Simulation summary

formula & system & method & remark & activation barrier (from the adsorbed state) [eV] & transition-state energy (relative to the separated reactants) [eV] & overall barrier (largest rise from any state to a later one, desorption included) [eV] \\
\hline
α-cristobalite SiO$_2$(101) surface with 4.9 single silanol groups/nm² & reaction O-Si(SiCl3)Cl2* + N2H4 → O-Si(SiCl3)Cl(NHNH2)* + HCl (co-reactant's ligand exchange; following O-H* + Si2Cl6 → O-Si(SiCl3)Cl2* + HCl; the grafted Si is bonded to one O of the surface; SiCl3 = trichlorosilyl), 1.63 nm² cell & r2SCAN+rVV10 & this method missed its lab check on barriers; the saddle covers only part of the step & 0.66 & -0.41 & 1.09 \\